First-principles data

Hf2Mo2CN3 [P-6m2]; PET-MAD-S 1.6 (machine-learned potential); min. optical phonon freq. at Γ (imag. as negative): 88.13 cm^-1